{"compound": "D019 Fe3Ga", "space_group": "P63/mmc", "system": "(10-10) surface, 8.8 Å film", "method": "DFT (PBEsol)", "magnetic moment per atom [μ_B/atom]": 1.56}
{"compound": "orthorhombic BeCd₂SeTe₂(010)", "space_group": "Imm2", "system": "4.3 Å thick film", "method": "DFT (PBEsol)", "surface energy per unit area [J/m²]": 0.28}
{"compound": "MnPt4Pd3", "space_group": "I4/mmm", "system": "neutral O interstitial, 32-atom cell, from the pure elements", "method": "DFT (r2SCAN)", "defect formation enthalpy ΔH_f [eV]": 1.30}
{"compound": "Pd5PtSn8", "space_group": "P2/m", "method": "DFT (PBEsol)", "formation energy from the elements [eV atom⁻¹]": -0.49}